First-principles data

- WMo2N in C2/m: DFT-r2SCAN decomposition energy ΔEd (compound minus competing phases) 55 meV atom⁻¹, DOS(EF) 0.54 per eV per atom
- Sn2SeS in P21/m: r²SCAN+rVV10 formation energy from the elements -0.49 eV/atom
- Ta7BiP in Cm: r²SCAN+rVV10 net magnetic moment μ 0.00 Bohr magnetons per atom
- SrCaS2 in I41/amd: AFQMC on cohesion (with the RPA's size correction) cohesive energy from auxiliary-field quantum Monte Carlo 4.83 eV/atom, relative correlation contribution to the cohesive energy 27 %
- cubic MnCoRhAs in F-43m, No. 216: DFT-r2SCAN net magnetic moment μ 1.49 Bohr magnetons per atom
- monoclinic Ca₂(C₂O₄)(O₂) in C2/m, No. 12, (010) slab: DFT-r2SCAN surface energy σ 0.46 J m⁻² [measured: Ca2(C2O4)(O2) (R-3c): surface energy 0.23 J/m² (experimental)]
- monoclinic K₈Ag₂MoS₈ in P2/c, No. 13: DFT-r2SCAN formation energy from the elements -1.02 eV/atom
- tetragonal Mn₂AlSn₃Si₃ in I4mm, No. 107: DFT-r2SCAN computed bandgap 0.00 eV
- AlSbSiO6 in P3: r²SCAN+rVV10 formation energy from the elements -2.52 eV/atom
- orthorhombic MgSc₂ZrO₆ in Ibca, No. 73: DFT-r2SCAN formation energy from the elements -3.63 eV/atom
- (10-13) trigonal MgZnBi surface in P-3m1, No. 164: r²SCAN+rVV10 surface energy σ 0.44 J m⁻²
- triclinic ZnNiSb₂O₅ in P-1, No. 2: r²SCAN+U+rVV10 largest atomic magnetic moment 1.70 μ_B, saturation magnetization 0.00 T, min(E_non-FM) − EFM -5 meV per magnetic atom
- monoclinic Ba₃Sn₄Ge₂ in C2/m, No. 12: DFT-r2SCAN shear modulus 24 GPa, elastic modulus 59 GPa
- rhombohedral KRu₃Mo₂O₁₄ in R-3m, No. 166: r²SCAN+U density 4.28 g cm⁻³, decomposition energy ΔEd (compound minus competing phases) 69 meV atom⁻¹, DOS(EF) 0.09 per eV per atom
- orthorhombic MnFeSbO₆ in Pmn2₁, No. 31: r²SCAN+U K0 202 GPa
- triclinic LiAl(CO₃)₂·10H₂O in P-1, No. 2: r²SCAN+rVV10 computed bandgap 5.47 eV